First-principles data

formula  space group  system  theory  remark  ¹⁷O A-tensor eigenvalue of smallest magnitude [MHz]  ¹⁷O principal hyperfine coupling constant (middle by magnitude) [MHz]  oxygen-17 hyperfine interaction tensor eigenvalue farthest from zero [MHz]  core-polarization contribution to the ¹⁷O isotropic hyperfine coupling constant [MHz]
IGZO  #10  N–N complex (N_O–N_O), Ga and Zn ordered in rows, charge +1, spin 1/2, on the O site with 2 Ga and 2 Zn at a mean 1.99 Å and the O site with 2 Ga and 2 Zn at a mean 1.99 Å, about C2h symmetry, nucleus: O with 2 Ga at 1.87 to 1.93 Å and 2 Zn at 1.98 to 2.25 Å, 2.83 Å from the atom with the most spin, mean of 4 alike  hybrid DFT (HSE06)  -  -1.02  3.93  4.10  1.18
rock-salt magnesium oxide  -  Sc–vacancy complex (Sc_Mg–V_O), charge 0, spin 1/2, about C2v symmetry, nucleus: O with 5 Mg at 2.07 to 2.11 Å and 1 Sc at 2.25 Å, 2.25 Å from the atom with the most spin  hybrid DFT (HSE06)  -  2.09  2.50  -3.08  0.81
m-hafnium oxide  -  In–Y complex (In_Hf–Y_Hf), charge -1, spin 1/2, about C1 symmetry, nucleus: O with 2 Hf at 2.10 to 2.13 Å and 1 In at 2.50 Å, with the most spin  hybrid DFT (HSE06)  this charge is never the stable one  76.1  77.2  -283  102
beta-gallium oxide  -  C–Si complex (C_O–Si_Ga), charge 0, spin 1/2, on the Ga site with 4 O at a mean 1.84 Å and the O site with 3 Ga at a mean 1.87 Å, about C1 symmetry, nucleus: O with 3 Ga at 1.85 to 1.93 Å, 2.76 Å from the atom with the most spin  hybrid DFT (HSE06)  -  -20.1  -20.2  -40.9  5.36
hafnon (hafnium silicate)  -  Al–N complex (Al_Si–N_O), charge +3, spin 1/2, about C1 symmetry, nucleus: O with 1 Si at 1.63 Å and 2 Hf at 2.14 to 2.22 Å, 3.14 Å from the atom with the most spin  hybrid DFT (HSE06)  -  -0.32  -0.38  -3.37  0.64
HfZrO4  Pc  Sc on Hf's site next to Y on Hf's site, polar orthorhombic phase, Hf and Zr in alternate (001) planes, charge -1, spin 1/2, about C1 symmetry, nucleus: O with 1 Hf at 2.08 Å, 1 Sc at 2.19 Å, 1 Zr at 2.22 Å and 1 O at 2.33 Å, 2.33 Å from the atom with the most spin  hybrid DFT (HSE06)  this charge is never the stable one  7.35  8.73  -186  55.7
monoclinic ZrO2  P21/c  Tc on Zr's site, charge +1, spin 1, about C1 symmetry, nucleus: O with 1 Tc at 2.09 Å and 3 Zr at 2.19 to 2.34 Å, 2.09 Å from the atom with the most spin  hybrid DFT (HSE06)  -  -2.96  4.20  -8.27  2.26
alpha-quartz silica  #154  C–K complex (C_O–K_i), charge +1, spin 1, about C1 symmetry, nucleus: O with 2 Si at 1.61 to 1.62 Å, 2.77 Å from the atom with the most spin  hybrid DFT (HSE06)  -  -0.13  1.01  -7.14  2.28
rutile germanium dioxide  -  As–vacancy complex (As_Ge–V_O), charge 0, spin 1/2, about Cs symmetry, nucleus: O with 2 Ge at 1.84 to 1.85 Å and 1 As at 2.00 Å, 3.49 Å from the atom with the most spin, mean of 2 alike  hybrid DFT (HSE06)  this charge is never the stable one  -14.8  -15.3  -23.5  1.93
c-indium oxide  -  Hg replacing In, charge 0, spin 1/2, on the In site with 6 O at a mean 2.19 Å, about C2 symmetry, nucleus: O with 3 In at 2.17 to 2.22 Å and 1 Hg at 2.25 Å, 2.81 Å from the atom with the most spin, mean of 2 alike  hybrid DFT (HSE06)  -  -4.44  -4.61  -87.2  24.1
zircon (ZrSiO4)  -  La–vacancy complex (La_Zr–V_O), charge +2, spin 1/2, about C1 symmetry, nucleus: O with 1 Si at 1.65 Å and 2 Zr at 2.19 to 2.29 Å, 2.29 Å from the atom with the most spin  hybrid DFT (HSE06)  the defect's images may have set the spin's place  0.93  2.32  -153  43.5
cubic yttrium oxide  -  Zn replacing Y, charge +1, spin 1, on the Y site with 6 O at a mean 2.28 Å, about C2 symmetry, nucleus: O with 1 Zn at 2.17 Å and 3 Y at 2.32 to 2.38 Å, 2.94 Å from the atom with the most spin, mean of 2 alike  hybrid DFT (HSE06)  a lower, rearranged state exists  1.54  -5.49  -11.5  5.59
θ-Al2O3  C2/m  Mg on Al's site next to Si on Al's site, charge -1, spin 1/2, on the Al site with 4 O at a mean 1.77 Å and the Al site with 6 O at a mean 1.93 Å, about C1 symmetry, nucleus: O with 1 Si at 1.77 Å and 3 Al at 1.96 to 2.03 Å, 1.77 Å from the atom with the most spin  hybrid DFT (HSE06)  this charge is never the stable one  -106  -107  -136  5.91
hexagonal lanthanum oxide  -  N–Si complex (N_O–Si_La), charge +1, spin 1/2, on the O site with 6 La at a mean 2.73 Å, about Cs symmetry, nucleus: O with 1 Si at 1.65 Å and 3 La at 2.67 to 2.82 Å, 3.15 Å from the atom with the most spin, mean of 2 alike  hybrid DFT (HSE06)  this charge is never the stable one  -2.07  -2.19  -9.62  1.85
tetragonal rutile tin dioxide  -  Zn–H complex (Zn_Sn–H_i), charge 0, spin 1/2, about C1 symmetry, nucleus: O with 2 Sn at 2.15 to 2.16 Å and 1 Zn at 2.35 Å, with the most spin  hybrid DFT (HSE06)  -  82.1  84.5  -318  115
4H-silicon carbide  -  O–Ti complex (O_C–Ti_Si), 4H polytype, charge -1, spin 1/2, on the hexagonal site of C and the quasi-cubic site of Si, about Cs symmetry, nucleus: O with 2 Si at 1.68 Å and 1 Ti at 2.04 Å, part of the defect, 2.04 Å from the atom with the most spin  hybrid DFT (HSE06)  -  9.29  9.76  11.5  -0.87